Calculations on C1 Ge4 Si3 [P3m1] with SevenNet-0 (machine-learned potential) (remark: doubtful: it relaxed to a cell whose proportions differ from the given one's by over 8%) yield an energy of formation of 0.28 eV per atom.